Simulation summary

* Zn4Ga (space group P-3m1): DFT (r2SCAN) atomic volume 15 Å^3/atom
* NaLaSiSe₄ (space group Ama2, no. 40): hybrid DFT (HSE06) calculated Eg^dir 2.79 eV
* CuI, doped with 10^16.5 cm⁻³ Na, grown at 190 °C with anion share 0.75: VASP (PBEsol with hybrid band edges) log₁₀ of the hole density in cm⁻³ 18.59, log10 of the number of compensating elementary charges per cm³ 16.27, log10 of the solubility limit in cm⁻³ 15.54, μ − μ_sat 0.0883 eV
* KSnCl3 (space group Pnma): r2SCAN+rVV10 calculated bandgap energy 3.4 eV
* Pd₃Bi (space group Pmma, no. 51), Hᵢ defect: DFT (r2SCAN) H–host binding energy for a single guest atom -0.11 eV, volume occupied by a single inserted H atom 4.9 Å3, ΔM_tot of the cell on adding one H atom 0.00 μ_B
* AcBO₃ (001) surface (space group P2₁/m, no. 11): DFT (r2SCAN) surface formation energy 0.7 J m-2
* BaBeSi (101̄2) surface (space group P6₃/mmc, no. 194): DFT-PBE work function 2.8 eV
* Ti₃Ta₂Ga₂C₄ (space group R3̄m, no. 166): DFT (r2SCAN) magnetic moment 0.0 μ_B/atom